DFT results

hexagonal TaNbC$_2$ (11$\bar{2}$0) surface (P$\bar{6}$m2), thickness t = 4.6 Å by PBE → E$_{surf}$ 2.50 J m⁻²
rhombohedral TiTaC$_2$ (11$\bar{2}$0) surface (R$\bar{3}$m), thickness t = 9.3 Å by PET-OMAD-S (machine-learned potential) → E$_{surf}$ 3.88 J m⁻²
tetragonal WMoN (110) surface (I4$_1$md), thickness t = 6.0 Å by PBE → E$_{surf}$ 2.82 J m⁻²
thortveitite (Sc2Si2O7) (C2/m), (110) surface, 15.2 Å film by WC (remark: doubtful: it includes the strain energy of another functional's geometry) → E$_{surf}$ 1.07 J m⁻²
hexagonal Sr$_3$GaN$_3$ (0001) surface (P6$_3$/m), thickness t = 13.4 Å by PET-OMat-S (machine-learned potential) → E$_{surf}$ 0.47 J m⁻²
β-Mg$_2$Si (110) surface, thickness t = 9.0 Å by WC (remark: doubtful: it includes the strain energy of another functional's geometry) → E$_{surf}$ 0.88 J m⁻²
cubic CdO (110) surface (Fm$\bar{3}$m), thickness t = 10.0 Å by PBEsol → E$_{surf}$ 1.35 J m⁻²; vs expt.: CdO (Fm-3m): mean surface energy 0.5 J/m² (rough surface enthalpy from heat of dissolution of powder, heat of solution calorimetry)
TiAl2 (Cmmm), (010) surface, 12.1 Å film by r²SCAN (remark: doubtful: it includes the strain energy of another functional's geometry) → E$_{surf}$ 1.70 J m⁻²
rhombohedral FeCoSi$_4$ (11$\bar{2}$0) surface (R$\bar{3}$m), thickness t = 7.5 Å by PBEsol (remark: doubtful) → E$_{surf}$ 1.89 J m⁻²
MnAu2Al (Fm-3m), (110) surface, 6.7 Å film by MACE-MPA-0 (machine-learned potential) → E$_{surf}$ 0.85 J m⁻²
Hg5SSe4 (R3m), (11-20) surface, 8.6 Å film by PBEsol → E$_{surf}$ 0.18 J m⁻²
BN (F-43m), (110) surface, 14.0 Å film by PET-OMAD-S (machine-learned potential) → E$_{surf}$ 3.05 J m⁻²
α-V$_2$O$_5$ (010) surface (Pmmn), thickness t = 5.8 Å by PBE+U (remark: doubtful: it includes the strain energy of another functional's geometry) → E$_{surf}$ 0.50 J m⁻²
Sr2Cu6P5 (I4/mmm), (101) surface, 12.2 Å film by PBE → E$_{surf}$ 0.79 J m⁻²
orthorhombic GeSiO$_4$ (010) surface (Cmmm), thickness t = 15.3 Å by MACE-MPA-0 (machine-learned potential) → E$_{surf}$ 1.01 J m⁻²
orthorhombic CoNiF$_4$ (010) surface (Cmmm), thickness t = 13.3 Å by PBE → E$_{surf}$ 0.46 J m⁻²